| formula | space group | case | method | remark | result |
|---|---|---|---|---|---|
| Ti5Si3 | P63/mcm | Mn5Si3-type structure, in tension along [10-10], other stresses relaxed | DFT (r2SCAN) | not checked against measurements; approximate; only a few wavevectors were tested | true stress at the onset of the first instability (soft phonon mode) 28.4 GPa; critical engineering tensile strain εc for the first lattice instability 18.4 % |
| cluster of 3 Pd atoms on the bare ZrN(100) surface | - | adsorption only, no surface reaction | DFT (PBEsol) | the same calculation in r2SCAN+rVV10 missed its lab check; the flat form isn't level | energy change on going from the flat-lying to the heaped or upright form 0.11 eV |
| GaAs (gallium(III) arsenide) | - | W_Ga defect, charge state +1, S = 1, approximately Td symmetry | r2SCAN on HSE06 geometries | - | summed spin population Σρ(As) 0.11 electrons; summed spin population Σρ(Ga) 0.32 electrons; summed spin population Σρ(W) 1.57 electrons |
| 4H-silicon carbide | - | O_C-Mg_Si pair, global-minimum configuration found for each charge state | DFT (r2SCAN) | not checked against measurements | relaxation volume of the defect with charge 0 4.2 Å³; slope of the defect formation energy versus biaxial strain in the (001) plane (tensile positive) for charge state 0 -133 meV/%; minimum ∂E_form/∂ε over orientations, uniaxial tension along [100] with lateral relaxation, charge state 0 -55 meV/%; dE_f/dε for uniaxial stress ∥ [100] (ε > 0 in tension, q = 0, max. over orientations) -49 meV/% |
| amorphous In-Ga-Zn oxide (In:Ga:Zn = 1:4:1) | - | O atom (bonded to 2 In, 1 Ga and 1 Zn; 3.46 Å from the defect) at an O vacancy holding one H (charge +1; as H on metal; the missing O was bonded to 2 Ga and 1 Zn; nearest metals Ga at 1.9 Å, Ga at 1.9 Å, Zn at 2.3 Å, Zn at 3.6 Å and Zn at 3.7 Å) | LAK on r2SCAN geometries | such values missed their lab check; a learned potential made the glass | C_Q(¹⁷O) 2.96 MHz |
| GaN(10-10), with one NH2 on each top Ga and one H on each top N | - | band of the N-H stretch of hydrogen-bonded NH2 bonded to Ga (one mode per cell) at the reacting site after the step N-H* + SiMe3(NMe2) → N-SiMe3* + HNMe2, 1.0 nm² cell | r2SCAN+rVV10 | the product may have lower forms | mean bond distance of the stretching bonds 1.021 Å; Cartesian IFC between the bonded atoms in the bond direction 38.6 eV/Å²; hydrogen-bonding distance r(H···N) 2.19 Å |
| decomposition of surface-bound Al(CH3)2Cl to surface-bound Al(CH3)2 and Cl on Al-terminated Al3Ta(110) bearing an Cl precoverage of 8.6 per nm² | - | supercell area of 1.4 nm² | r2SCAN+rVV10//rev-vdW-DF2 | the same calculation in rev-vdW-DF2 missed its lab check on clean surfaces' barriers; the layer has a lower arrangement that the search missed; the surface itself rearranges; the layer rearranges into a higher form than its reference, and a lower one may exist; may include a further rebuilding of the surface; the clean surface was searched harder than the layer; the clean surface's value is doubtful | ΔETS relative to the clean surface (gas-phase reference for both) 2.81 eV |
| breakup of surface-bound NH3 into an adsorbed NH2 fragment and one hydrogen adatom on the scandium/silicon-terminated (010) face of ScSi (c the shortest axis, b the longest) | - | - | harmonic transition-state theory on rev-vdW-DF2 | this method missed its lab check on barriers | log10 of the forward rate constant in s⁻¹ at 200 °C 2.9; log10 of the forward rate constant in s⁻¹ at 300 °C 4.5; log10 of the forward rate constant in s⁻¹ at 400 °C 5.7; 300 °C reverse rate constant per site at unit coverages, log10(k/s⁻¹) -1.9; log10 of the reactive uptake coefficient per gas-surface collision at T = 300 °C -1.7 |
| the aqueous oxidation of the Ge-H bond of Ge(GeH3)F2-H (a cluster model of germanium) by peracetic acid | - | 3 further explicit waters, etchant at 1 mol/L, an alternative to the lowest path found, one-step oxidation | LC-ωPBE-D3(BJ)/SMD//B3LYP-D4 | this method missed its lab check; ωB97M-V's barriers for Ge and SiGe are far above those from measured etch rates | largest free energy barrier at 25 °C measured from the reactants or any preceding minimum 162.3 kJ mol⁻¹ |
| reaction Rh(hfac)(CO)2* → Rh(CF3C(O)CC(CF3)O)(CO)2* + H* on Rh(111) precovered with 7.6 O per nm² | - | 1.57 nm² cell, hfac: hexafluoroacetylacetonate | r2SCAN+rVV10//rev-vdW-DF2 | the same calculation in rev-vdW-DF2 missed its lab check on clean surfaces' barriers; the layer has a lower arrangement that the search missed; the barrier may be too high, as the path starts above the reactants' lowest state; the surface itself rearranges; the layer rearranges into a higher form than its reference, and a lower one may exist; the search may have missed a lower arrangement of the layer; the slab's lower magnetic state isn't used | apparent activation energy relative to the gas-phase reactant -0.12 eV; ΔETS relative to the clean surface (gas-phase reference for both) 2.66 eV |
| h-boron nitride | - | C_N defect, M_tot = 0 μ_B at q = +1, M_tot = 1 μ_B at q = 0 | DD-r2SCAN | such values missed their lab check | Franck–Condon relaxation energy in charge state +1 after a vertical transition from charge state 0 0.26 eV; mean number of phonons emitted (Huang–Rhys factor) on relaxing in charge state +1 from the charge 0 geometry 3.0; ħΩ (charge +1, +1/0 configuration coordinate) 59 meV; Franck–Condon relaxation energy in charge state 0 after a vertical transition from charge state +1 0.28 eV; mean number of phonons emitted (Huang–Rhys factor) on relaxing in charge state 0 from the charge +1 geometry 3.1; ħΩ (charge 0, +1/0 configuration coordinate) 64 meV |
| GaP (gallium(III) phosphide) | - | v_P-N_P pair, charge 0, spin 1/2, about C1 symmetry, nucleus: Ga with 1 N at 2.06 Å and 2 P at 2.44 to 2.45 Å, with the most spin | r2SCAN on HSE06 geometries | this charge is never the stable one; the isotropic part lacks core polarization; in a test radical the isotropic part was over 25% off the all-electron value | isotropic hyperfine parameter a(⁶⁹Ga) 2236 MHz; anisotropic part (A∥ − a_iso)/2 of the ⁶⁹Ga hyperfine interaction 69.3 MHz |
| gas-phase ion-pair formation e⁻ + Fe(CO)3(py) → Fe(CO)2(py)⁻ + CO⁺ + e⁻ | - | py: pyridine | B2GP-PLYP-D3(BJ)//ωB97X-D3(BJ) | not checked against measurements; spin-contaminated; a ground state's spin is unsure | thermodynamic energy threshold E_thr at 0 K 15.07 eV |
| BAs (F-43m) with Si on 1.56% of the As sites (5.7×10²⁰ cm⁻³) | - | periodic array of neutral dopants, at the undoped r2SCAN lattice, no spin-orbit coupling | TASK on r2SCAN geometries | the same calculation in HSE06 missed its lab check | hole optical mass from rigid-band filling of the pure host to the same carrier concentration 0.292 m0; ħω_p (unscreened, undoped host in the RBA, equal hole density) 1.64 eV |
| Si(100)-2×1 saturated with coadsorbed OH and H (one pair per dimer, all OH on one side of the row) | - | reaction O-H* + O-SiH2(NEt2)* → (O)2SiH2* + HNEt2 (later ligand exchange; following O-H* + SiH2(NEt2)2 → O-SiH2(NEt2)* + HNEt2; the grafted Si is bonded to one O of the surface), cell area 1.18 nm² | HSE06-D3(BJ)//r2SCAN+rVV10 with a ωB97M-V cluster correction | r2SCAN+rVV10 missed its lab check on barriers; may be largely strain | energy barrier 0.82 eV; reverse activation barrier Ea,r with respect to the adsorbed products 1.01 eV |
| one Au atom on free-standing monolayer 1H-MoS2 with two S vacancies, one in each face and as close as they can be, at 6% biaxial tension | - | - | HSE06+rVV10 on r2SCAN+rVV10 geometries | not checked against measurements; leaving the opening costs more; this method shows no barrier at that structure | barrier to cross the sheet from its landing position -0.04 eV |
| β-Si3N4 | P63/m | Re on Si's site, charge 0, spin 1/2, about Cs symmetry, nucleus: Si with 4 N at 1.69 to 1.74 Å, 3.03 Å from the atom with the most spin, mean of 2 alike | hybrid DFT (HSE06) | - | N↑ − N↓ in the atom's Voronoi cell 0.007 electrons; p-orbital spin population in the atom's PAW sphere 0.001 electrons; d contribution to the site's PAW-sphere spin magnetisation 0.002 electrons |
| amorphous In-Ga-Zn oxide (In:Ga:Zn = 3:2:1) | - | O atom (neighbours Ga at 1.85 Å (which has 4 O), Ga at 1.93 Å (5 O), In at 2.17 Å (6 O)), defect-free, quenched sample 7, 1 eV broadening, energy scale calibrated to ZnO's measured peak | r2SCAN with half a core hole | such values missed their lab check; a learned potential made the glass | O K-edge absorption onset at a cross section of 0.25 Mb 532.22 eV; centre of gravity of the oxygen K-edge X-ray absorption spectrum over 528–548 eV 539.01 eV; O K-edge XANES peak energy (peak 1 of 3) 534.2 eV; O K-edge absorption peak energy (2nd of 3 peaks) 537.1 eV; position of the 3rd of 3 oxygen K-edge X-ray absorption peaks 541.3 eV |
| gas-phase addition Mo((CH3)3CN)2(N(CH3)2)2 + SiH4 → MoH(SiH3NC(CH3)3)((CH3)3CN)(N(CH3)2)2 | - | - | transition-state theory with Eckart tunneling on PW6B95-D3(BJ)//ωB97X-D3(BJ) | not checked against measurements; part of the path wasn't followed, so the barrier may be higher; may be far slower at low pressure | log₁₀ of the rate coefficient in cm³ molecule⁻¹ s⁻¹ at 100 °C in the high-pressure limit -24.8; log₁₀ of the rate coefficient in cm³ molecule⁻¹ s⁻¹ at 200 °C in the high-pressure limit -22.8; log₁₀ of the rate coefficient in cm³ molecule⁻¹ s⁻¹ at 300 °C in the high-pressure limit -21.4; log₁₀ of the rate coefficient in cm³ molecule⁻¹ s⁻¹ at 400 °C in the high-pressure limit -20.4 |
| reaction Mo(C6H6)(CO)3* → Mo(cyclo[CCHCHCHCHCH])(CO)3* + H* on Mo(110) | - | - | harmonic transition-state theory on optB88-vdW//rev-vdW-DF2 | the same calculation in rev-vdW-DF2 missed its lab check on barriers; an adsorbate's ring lies on the surface, and has nearly left its metal; it probably has a faster way to split | 300 °C reverse rate constant per site at unit coverages, log10(k/s⁻¹) 1.9 |
| gaseous SnHEt2 | - | name: diethylhydridotin | binary-encounter-Bethe (BEB) theory on G0W0 levels//ωB97X-D3(BJ) | not checked against measurements | total electron ionization cross section at 50 eV 17.1 Å²; total electron ionization cross section at 70 eV 17.4 Å²; total electron ionization cross section at 100 eV 16.5 Å²; total electron ionization cross section at 200 eV 12.5 Å²; total electron ionization cross section at 500 eV 7.09 Å²; total electron ionization cross section at 1000 eV 4.24 Å² |
| amorphous Ga-Zn oxide (Ga:Zn = 1:1) | - | H atom (neighbours Ga at 1.54 Å (which has 3 O); nearest O at 2.76 and 2.77 Å) at an O vacancy holding one H (charge +1; as H on metal; the missing O was bonded to 2 Ga and 1 Zn; nearest metals Ga at 1.8 Å, Ga at 2.7 Å, Zn at 3.0 Å, Zn at 3.5 Å and Ga at 3.6 Å) | LAK on r2SCAN geometries | such values missed their lab check, which had only other elements; a learned potential made the glass | ²H quadrupole coupling constant C_Q 0.081 MHz; electric-field-gradient (EFG) asymmetry η 0.04 |
| Ru(10-11) with one Ru atom 0.3 Å below the surface replaced by Mg | - | - | rev-vdW-DF2 | this method missed its lab check on pure metals | ΔE_sub (Mg from Mg(s), Ru to Ru(s)) -0.81 eV; segregation energy relative to the equivalent site 4.4 Å below the surface (negative if this site is favored) -1.43 eV |
| TiO2 (rutile, P4₂/mnm, clean (110) surface) | - | etch step *Ti + *OH + HF(g) → *Ti-F + H2O(g) (HF turning OH into H2O; once the site has reacted with 1 HF), 1.15 nm² supercell | HSE06-D3(BJ)//r2SCAN+rVV10 | not checked against measurements; a better way to the gas may need less; no saddle was found; sensitive to the slab's thickness | overall energy barrier, desorption included (largest energy rise from any state to any later state) 1.64 eV |